{"formula": "amorphous form of InGaZnO4", "case": "In atom (bonded to 5 O; 3.85 Å from the defect) at interstitial H (charge +1; as a hydroxyl; nearest metals Zn at 2.5 Å, In at 2.6 Å, Ga at 3.0 Å, In at 3.0 Å and In at 3.2 Å)", "xc": "HSE06 on r2SCAN geometries", "remark": "such values missed their lab check, which had only other elements; a learned potential made the glass; includes a lasting rearrangement of the glass; the sign means little, as η is near 1", "C_Q (e²qQ/h) of ¹¹⁵In [MHz]": 203}